Calculated properties

Within PBEsol ΔSCF on r2SCAN+rVV10 geometries, a surface O atom (bonded to Si, and to Ga of the adsorbate; 0.4 Å below the adsorbate-free surface's top heavy atom) beside the adsorbed product of the step O-GaEt2* + NH3 → O-GaEt(NH2)* + C2H6 (earlier: GaEt3 binds at O-H and loses Et as C2H6) on α-cristobalite SiO2(101) with 4.9 single silanols per nm² (coverage 0.61 per nm²) (remark: its lab check passed, but had no case like this; the product may have lower forms) is found to have a core-level O 1s binding energy (from the vacuum level of the adsorbate-free surface, calibrated to one measured line) of 536.91 eV and a core-level O 1s binding-energy shift (relative to the substrate's own line) of -1.04 eV. A surface O atom (bonded to 3 Hf, and to Hf of the adsorbate; 1.2 Å below the adsorbate-free surface's top heavy atom) beside reacted HfCl4 (split into Cl3Hf (on Hf and O) and Cl (on Hf)) on clean a-HfO₂ slab (surface coverage 0.84 nm⁻²) was studied in PBEsol ΔSCF on r2SCAN+rVV10 geometries (remark: its lab check passed, but had no case like this; one small patch, and a learned potential made the glass; other products may be lower), where its core-level O 1s binding energy (from the vacuum level of the adsorbate-free surface, calibrated to one measured line) equals 536.13 eV and its core-level O 1s binding-energy shift (relative to the substrate's own line) equals 0.35 eV.